First-principles data

Task: estimate the PBEsol result for the (100) surface of orthorhombic NiGe in Pnma (7.9 Å film).
Answer: E<sub>vac</sub> − E<sub>F</sub> 4.52 eV

Task: estimate the PBE+D4 result for the (100) CsCNO surface in Pnma (11.7 Å thick film).
Answer: calculated energy band gap 4.45 eV

Task: estimate the PBEsol result for the (010) ordered Hf<sub>0.5</sub>Ti<sub>0.5</sub>Ge surface in P2<sub>1</sub>/m (7.6 Å thick film).
Answer: E<sub>vac</sub> − E<sub>F</sub> 3.79 eV

Task: estimate the PBEsol result for the (110) Ag<sub>2</sub>LiGe surface in Fm-3m (9.1 Å thick film).
Answer: density of states within about 0.2 eV of the Fermi energy 0.332 states/eV per atom